Simulation summary

[PBEsol] strontium tin titanium oxide Sr2SnTiO6 in Pmm2, #25 (remark: doubtful): conduction-band effective mass = 1.04 m_e
[LDA] SnHfSiO6 in P2, #3, -1.5% [010] uniaxial strain: conduction-band effective mass = 0.76 m_e
[AM05] ScPb2SbO6 in Imm2, -2.4% biaxial strain in the (100) plane, other dimensions held: conduction-band effective mass = 0.33 m_e
[GLLB-SC] PdBr2 in C2/c, +1.2% shear strain between [001] and [010]: conduction-band effective mass = 0.60 m_e
[PBE] SnSi4C5 in R3m, #160: conduction-band effective mass = 0.36 m_e
[PBE] AlGa7PAs7 in Cm, #8: conduction-band effective mass = 0.04 m_e
[r2SCAN+D4] InGaSSe in P-6m2, #187: conduction-band effective mass = 0.18 m_e
[r2SCAN] yttrium niobium oxide YNbO4 in Cmmm, #65, under 3 GPa: conduction-band effective mass = 0.88 m_e
[BLYP] calcium titanium oxide CaTiO3 in R3m, #160: conduction-band effective mass = 1.26 m_e
[PBE] fluorite-type SrCl2 in Fm-3m, #225: conduction-band effective mass = 0.39 m_e
[r2SCAN] GaBN2 in R3m, #160, under 5 GPa: conduction-band effective mass = 0.43 m_e
[LDA] scandium yttrium aluminum oxide ScYAl2O6 in P-3m1, #164, under 2.5 GPa: conduction-band effective mass = 0.45 m_e
[PBE] InS, sheet, +0.5% biaxial strain in its plane (remark: doubtful): conduction-band effective mass = 0.41 m_e
[LDA] InPO4 in Pnma, #62: conduction-band effective mass = 0.41 m_e
[PBE] scandium aluminum nitride ScAlN2 in P3m1, #156 (remark: doubtful): conduction-band effective mass = 0.30 m_e
[PBEsol] B12GeC2 in Cm, #8 (remark: doubtful): conduction-band effective mass = 0.43 m_e